DFT results

Ba2Sb2Se5 [P21, #4]
functional: r2SCAN+rVV10
enthalpy of formation: -1.26 eV/atom

Co3Fe5 [Cmmm, #65]
functional: DFT-r2SCAN
Fe 3d contribution to N(EF) in states per eV per Fe atom: 0.20
Co 3d contribution to N(EF) in states per eV per Co atom: 0.18